Simulation summary

DFT (r2SCAN) gives monoclinic Lu(OH)Se (P2_1/m, monoclinic) an effective electron mass in the b direction of 0.79 m₀, a conduction-band effective mass at 7° from the normal to the (001) plane of 1.0 m₀ and an electron effective mass m_e* at 7° from a of 1.4 m₀.